Computed values

Formula & System & Theory & Remark & Quadrupole coupling C_Q of ¹⁷O [MHz] & Field-gradient asymmetry η \\
\hline
amorphous InGaZnO4 of low density (5.53 g/cm³) & O atom (bonded to 3 In and 1 Ga; 3.38 Å from the defect) at interstitial H (charge -1; as H on metal; nearest metals In at 1.8 Å, In at 2.1 Å, Zn at 2.9 Å, In at 3.4 Å and In at 3.5 Å) & r2SCAN meta-GGA & such values missed their lab check; a learned potential made the glass; usually not the lowest form at this charge & -2.73 & 0.12 \\